DFT results

Crystal & Space group & System & Functional & Result \\
\hline
Br6 Cd2 Sn1 & C2/m & 2D form, N = 2 layers & PET-MAD-S 1.6+D3(BJ) (machine-learned potential) & cleavage energy 0.22 J/m^2 \\
B2 Ru1 & Pmmn & (100) face, d_slab = 10.0 Å & PET-OMat-S (machine-learned potential) & surface energy σ 2.39 J/m^2 \\
delta-Pd₂Al₃ & - & point defect Ag_Pd, 3.57% Ag-doped & DFT-HSE06 & density of states N(E) averaged over approximately E_F ± 0.4 eV 0.192 states/eV per atom \\
KFeSSe & P2 & neutral Fe vacancy (site 2 of 2), 48-atom cell, from the pure elements & DFT-r2SCAN & formation energy 3.11 eV \\